Task: estimate the SCAN+rVV10 result for a monoclinic Rb2H2Te(010) slab (C2/c) (slab thickness = 5.9 Å).
Answer: VBM depth below vacuum 3.4 eV

Q: What does optB88-vdW give for a tetragonal HfSb2(101) slab (I4/mcm) (slab thickness = 9.0 Å)?
A: The WF is 4.9 eV.